Computed values

Substitutional Be on the Cr site (BeCr) in A15 Cr3Rh (space group #223) (1 in every 24 substituted) was studied in r²SCAN (remark: doubtful), where its DOS within ~0.4 eV of EF equals 0.912 states/eV per atom, its spin polarisation in the vicinity of the Fermi level equals 4.16 %, its net spin magnetisation per cell equals 5.069 μB and its largest on-site spin moment equals 2.828 μB. Within LDA, substitutional Mn on the W site (MnW) in hexagonal tungsten(VI) oxide (space group #191) (16.7% Mn substitution) is found to have a net spin magnetisation per cell of 1 μB and a largest on-site spin moment of 1.029 μB. Within mBEEF, the Ir2Ni (110) surface (space group #139) (9.5 Å thick layer) is found to have a work function Φ of 5.51 eV. Substitutional Sr on the Ba site (SrBa) in barium carbide (space group #15) (1 in every 8 substituted) was studied in r²SCAN, where its energy of substitution equals -0.06 eV.